DFT results

| crystal | case | theory | remark | adsorption energy (negative if bound) [eV] |
|---|---|---|---|---|
| CH₂F₂ on OH/H-terminated Si(100)-(2×1), one of each per dimer, with the OH groups all on one side of the dimer row | non-dissociative adsorption, θ = 0.85 nm⁻² | HSE06-D3//r2SCAN+rVV10 | not checked against measurements | -0.26 |